DFT results

[DFT (r2SCAN)] LaIrCd (Cmcm): ε′(633 nm) = 0.64, imaginary dielectric function ε_2(633 nm) = 20
[DFT (r2SCAN)] Mg2HfPd3 (P4/mmm): ε′(633 nm) = -5.9, imaginary dielectric function ε_2(633 nm) = 9.1
[DFT (r2SCAN)] V6Mo5As (Immm): ε′(633 nm) = 1.7, imaginary dielectric function ε_2(633 nm) = 34
[DFT (r2SCAN)] MgAuGe (F-43m): ε′(633 nm) = -6.4, imaginary dielectric function ε_2(633 nm) = 5.5
[DFT (r2SCAN)] SrIr2GeSi (I4mm): ε′(633 nm) = 2.7, imaginary dielectric function ε_2(633 nm) = 14
[DFT (r2SCAN)] CaPd3Sb2 (C2/m): ε′(633 nm) = -3.9, imaginary dielectric function ε_2(633 nm) = 11
[DFT (r2SCAN)] ordered HfAs0.75P0.25 (P-3m1): ε′(633 nm) = -1.7, imaginary dielectric function ε_2(633 nm) = 20
[r²SCAN+rVV10] ordered Sn2.5Ge0.5Sb2 (I4/mmm): ε′(633 nm) = -37, imaginary dielectric function ε_2(633 nm) = 23